Calculated properties

O vacancy near the interface of amorphous HfO2 on single-layer WSe2, distance to interface 1 = 2.0 Å, in a-HfO2, Hf coordination number 3 by HSE06+D3(BJ) (remark: one site in one model; this method missed its lab check) → isotropic Hf-177 hyperfine coupling of the atom with the most spin (charge state +1) 240.8 MHz
O-vacancy defect near the interface of an amorphous La2O3 film on amorphous HfO2, 0.4 Å from interface 2 in a-HfO2, coordinated by 3 Hf and 1 La by HSE06 (remark: one site in one model; this method missed its lab check) → isotropic Hf-177 hyperfine coupling of the atom with the most spin (charge state +1) 484.6 MHz
O vacancy with added H near the interface of amorphous HfO2 on monolayer WS2, z = 1.1 Å into amorphous HfO2, with z = 0 at interface 1 by HSE06+D3(BJ) (remark: one site in one model; the passivant doesn't stay bonded at the defect; this method missed its lab check) → isotropic Hf-177 hyperfine coupling of the atom with the most spin (charge state +2) 279.5 MHz
interstitial H near the interface of HfO2/SiO2 on Si(001), 4.8 Å into the amorphous HfO2 from interface 2, the first interface of SiO2 with HfO2, bonded to 1 O at charge +1, bonded to 3 Hf at charge -1 by HSE06 (remark: one site in one model; the H stays a proton, with its electrons on the stack's own atoms; this method missed its lab check) → isotropic Hf-177 hyperfine coupling of the atom with the most spin (charge state 0) 260.7 MHz